First-principles data

At the HSE06 hybrid DFT level, interstitial H near the interface of pseudomorphic Ge on Si(001) (d = 5.8 Å into Ge from interface 1, 2-fold Ge coordination for q = +1, 1-fold for q = -1) (remark: one site in one model; one charge is only metastable; a charge may be bound only by the small cell; this method missed its lab check) shows a trap energy E_T − E_V for the 0/-1 transition, referenced to the Ge valence band of -0.25 eV, a distance of the (0/-1) trap level below E_C of Ge of 0.69 eV, a trap energy E_T − E_V for the 0/-1 transition, referenced to the Si valence band of 0.71 eV and a distance of the (0/-1) trap level below E_C of Si of 0.41 eV.

According to HSE06 hybrid DFT, a vacant Ge site near the boundary between HfO2 and a Ge(001) substrate (HfO2/Ge(001) interface 1 at the upper face of the Ge, 3.2 Å deep in Ge, site with Ge coordination number 4) (remark: one site in one model; includes a wider rearrangement of the stack; an unsure charge correction; this method missed its lab check) has a trap energy E_T − E_V for the +2/+1 transition, referenced to the Ge valence band of 0.55 eV, a distance of the (+2/+1) trap level below E_C of Ge of 0.11 eV, an ε(+2/+1) − E_VBM, a-HfO2 of 2.40 eV and a trap level (+2/+1) below E_C of a-HfO2 of 3.15 eV.

According to HSE06 hybrid DFT, a Ge vacancy near the interface of SiO2 on Ge(001) (0.8 Å into the Ge from interface 1, at a site bonded to 2 Ge + 2 O) (remark: one site in one model; the defect moves or rebonds away from this site; includes a wider rearrangement of the stack; the carrier is trapped on other atoms nearby; not converged with the cell's size; this method missed its lab check) has a trap energy E_T − E_V for the -1/-3 transition, referenced to the Ge valence band of 0.57 eV, a distance of the (-1/-3) trap level below E_C of Ge of 0.10 eV, an ε(-1/-3) − E_VBM, a-SiO2 of 3.95 eV and a trap level (-1/-3) below E_C of a-SiO2 of 3.52 eV.

According to TASK, a Ge vacancy near the interface of Al2O3 on Ge(001) (7.6 Å into the Ge from interface 1, the upper (001) face of Ge against Al2O3, at a site bonded to 4 Ge) (remark: one site in one model; a nearby site is lower; a lower state of another sort isn't counted; not converged with the cell's size; the same calculation in HSE06 missed its lab check) has a trap energy E_T − E_V for the -2/-3 transition, referenced to the Ge valence band of 0.59 eV.

According to TASK, a Ge dangling bond (backed by two O and one Ge) with P in place of the Ge near the interface of GeO2 on Ge(001) (model 2) (a-GeO2 side of interface 1, d = 1.2 Å) (remark: one site in one model; one charge is only metastable; the defect moves or rebonds away from this site; its depth differs with its charge; the same calculation in HSE06 missed its lab check) has a trap energy E_T − E_V for the +2/0 transition, referenced to the Ge valence band of -0.24 eV and a trap energy E_T − E_V for the +1/0 transition, referenced to the Ge valence band of -0.65 eV.